Calculated properties

Task: estimate the hybrid DFT (HSE06) result for the Si_Hf-Y_Hf complex in hafnon (hafnium silicate) (charge 0, spin 1/2, about Cs symmetry, nucleus: Si with 4 O at 1.59 to 1.65 Å, 3.1 Å from the atom with the most spin) (remark: a lower, rearranged state exists).
Answer: N↑ − N↓ in the atom's Voronoi cell -0.001 electrons

Task: estimate the ωB97X-D3(BJ) result for the gas-phase silylation reaction Mo(N(CH3)2)4 + Si2H6 → Mo(N(CH3)2)3(SiH3) + SiH3N(CH3)2.
Answer: Si–N internuclear separation for the new bond in the second-listed product 1.72 Å, Mayer bond order of the new Si-N bond in the second product 1.11 and Hirshfeld partial charge q(Si) in the second product 0.34 e

Q: What does r2SCAN on HSE06 geometries give for the Na_Zn-S_O complex in wurtzite zinc oxide (space group P6_3mc) (charge 0, spin 1/2, about C3v symmetry, nucleus: Zn with 4 O at 1.98 Å, 3.15 Å from the atom with the most spin) (remark: this charge is never the stable one; the isotropic part lacks core polarization)?
A: The ⁶⁷Zn isotropic hyperfine interaction A_iso is -6.48 MHz and the ⁶⁷Zn dipolar hyperfine coupling T (A∥ = a_iso + 2T) is 0.01 MHz.

Task: estimate the PBEsol on r2SCAN+rVV10 geometries result for rock-salt MgO with 4 B for Mg and 2 Mg vacancies in 16 formula units (lowest arrangement found, stress-free, space group Cm, pseudocubic axes a ≤ b ≤ c) (remark: not checked against measurements; the rock-salt cell is partly reconstructed).
Answer: mean Z*aa(Mg) 1.97 e, mean magnesium dynamical effective charge along the b axis 1.97 e, average Born effective charge of Mg along the c axis 2.00 e, mean Z*aa(B) 1.88 e, mean boron dynamical effective charge along the b axis 1.88 e and average Born effective charge of B along the c axis 2.04 e

Q: What does PBE0-D3(BJ)/SMD//B3LYP-D4 with no outer waters give for ligand substitution in aqueous medium ([TaO(OH)3(H2O)2] + C9H7NO ⇄ [Ta(C9H6NO)(OH)4] + 2 H2O) (ligand, in any protonation state: 8-hydroxyquinolinate) (remark: not checked against measurements, and ωB97M-V/SMD's mean absolute error on binding constants is 9.3 log units)?
A: The log_10 K (25 °C) is 9.2.

Q: What does rev-vdW-DF2 give for Ta(CH3O)(NH2) adsorbed on N-terminated ε-TaN(10-11)?
A: The nearest surface N distance from adsorbate Ta is 2.00 Å, the d_min(Ta_ads-Ta_surf) is 2.81 Å, the nearest surface Ta distance from adsorbate N is 2.18 Å, the d_C–H of the adsorbed species is 1.10 Å, the d_Ta–O of the adsorbed species is 1.89 Å and the d_C–O of the adsorbed species is 1.40 Å.

Task: estimate the r2SCAN-D4/SMD//B3LYP-D4 with no outer waters result for the aqueous conversion of [Co(C7H5O2)(H2O)5]⁺ (octahedral, quartet, ligand bound by 1 carboxyl O) to [Co(C7H5O2)(H2O)4]⁺ (octahedral, quartet, ligand bound by 2 carboxyl O) (balanced by liquid water; ligand, in any protonation state: benzoate) (remark: not checked against measurements).
Answer: ΔG⦵ at 25 °C -1.1 kJ/mol

Task: estimate the r2SCAN+rVV10 result for the reaction Ti-O + CH3OH → Ti-OCH3 + H-O of one molecule with one Ti-O bond in amorphous TiO2 network (after reaction at a single typical 1.97 Å bond, target Ti originally 6-fold coordinated by O, leaving O 3-fold by Ti at 102° and 145° to the bond) (remark: a learned potential made the glass; other bonds change too; the attacked bond doesn't fully break).
Answer: Bader charge on Ti at the site of attack 2.33 e, Bader charge of the leaving oxygen -1.27 e, Bader charge of the oxygen from the molecule -1.19 e and Bader charge of the transferred hydrogen 0.64 e